DFT results

## Nd2Mn3CuGe4 in P-4m2
DFT-r2SCAN results
ΔHf: -0.60 eV per atom

## La2Al2Ge3 in R-3m, No. 166
DFT-r2SCAN results
ΔHf: -0.67 eV per atom

## AcHgTl in P6_3mc, No. 186
r²SCAN+rVV10 results
ΔHf: -0.57 eV per atom

## Y3Co4 in Immm
DFT-r2SCAN results
ΔHf: -0.10 eV per atom

## Hg2ZnS3 in Imm2, No. 44
r²SCAN+rVV10 results
ΔHf: -0.45 eV per atom

## SiSe in Cmc2_1, No. 36
optB86b-vdW results
ΔHf: -0.26 eV per atom

## BaMg2Sb2 in P-3m1, No. 164
r²SCAN+U results
ΔHf: -0.97 eV per atom

## ordered Mg0.5Hg0.5Se in Pmn2_1, No. 31
HSEsol results
ΔHf: -0.86 eV per atom